First-principles data

crystal; case; method; remark; core-level Hf 4f7/2 binding-energy shift (relative to the substrate's own line) [eV]; initial-state part of the Hf 4f7/2 shift (relative to the substrate's own line) [eV]; final-state (screening) part of the Hf 4f7/2 shift (relative to the substrate's own line) [eV]
aminated m-HfO₂(001) with 3.8 bridging NH₂/nm² and 3.8 bridging OH/nm²; "surface Hf atom (bonded to 5 O and N, and to F of the adsorbate; 1.3 Å below the adsorbate-free surface's top heavy atom) beside intact adsorbed SiF4, surface coverage 0.95 nm⁻²"; r2SCAN ΔSCF on r2SCAN+rVV10 geometries; "its lab check passed, but had no case like this; the surface is metastable, as it has a lower form; less sure for a transition metal in a compound"; 0.20; 0.01; 0.19